Within GGA-PBEsol, MgZn<sub>2</sub>Se<sub>3</sub> in P31m (remark: without LO-TO splitting) is found to have a highest phonon wavenumber at q = 0 (without LO–TO splitting) of 294 cm-1. Ga4AlAs5 in I-4 was studied in r²SCAN (remark: without LO-TO splitting), where its highest phonon wavenumber at q = 0 (without LO–TO splitting) equals 351 cm-1. Within GGA-PBEsol, LaBN<sub>2</sub> in R-3m ((10-10) biaxial strain, ε = -2.25%) (remark: without LO-TO splitting) is found to have a highest phonon wavenumber at q = 0 (without LO–TO splitting) of 1717 cm-1. Y<sub>3</sub>InN in Pm-3m was studied in PET-OMat-S (machine-learned potential) (remark: without LO-TO splitting), where its highest phonon wavenumber at q = 0 (without LO–TO splitting) equals 401 cm-1. Within HSE06+D3(BJ), PdNiTe<sub>4</sub> in P2/m (+6.75% shear deformation between [001] and [010]) (remark: without LO-TO splitting) is found to have a highest phonon wavenumber at q = 0 (without LO–TO splitting) of 238 cm-1. Ag<sub>2</sub>CdSiSe<sub>2</sub>Te<sub>2</sub> in Fmm2 was studied in PET-MAD-S 1.6 (machine-learned potential) (remark: without LO-TO splitting), where its highest phonon wavenumber at q = 0 (without LO–TO splitting) equals 367 cm-1. BaSiP<sub>2</sub>O<sub>8</sub> in C2/m (ε_[010] = -2%, uniaxial) was studied in r²SCAN (remark: without LO-TO splitting), where its highest phonon wavenumber at q = 0 (without LO–TO splitting) equals 1224 cm-1. Be<sub>2</sub>Hg<sub>2</sub>ZnS<sub>5</sub> in I-4m2 was studied in GGA-PBEsol (remark: without LO-TO splitting), where its highest phonon wavenumber at q = 0 (without LO–TO splitting) equals 563 cm-1. KSbSe<sub>2</sub> in C2/c was studied in r²SCAN (remark: without LO-TO splitting), where its highest phonon wavenumber at q = 0 (without LO–TO splitting) equals 222 cm-1. Au3CuCl4 in I-42m was studied in r²SCAN (remark: without LO-TO splitting), where its highest phonon wavenumber at q = 0 (without LO–TO splitting) equals 234 cm-1. Mo<sub>3</sub>Ir in Pm-3n (at p = 2.5 GPa) was studied in r²SCAN (remark: without LO-TO splitting), where its highest phonon wavenumber at q = 0 (without LO–TO splitting) equals 277 cm-1. Within r²SCAN, CsNbCl<sub>6</sub> (caesium hexachloroniobate(V)) in R-3 (remark: without LO-TO splitting) is found to have a highest phonon wavenumber at q = 0 (without LO–TO splitting) of 361 cm-1.